Calculated properties

Crystal, Method, Result
Ti₂InN(0001)/ruthenium(0001), r2SCAN+rVV10, ideal work of separation 5.75 J m-2; minimum atom–atom distance between film and substrate 2.45 angstrom; Φ(Ti₂InN) − Φ(Ru) -0.22 eV
lutetium oxide (110)/yttrium oxide (110), r2SCAN+rVV10, ideal work of separation 3.19 J m-2; minimum atom–atom distance between film and substrate 2.17 angstrom; interface dipole 0.55 eV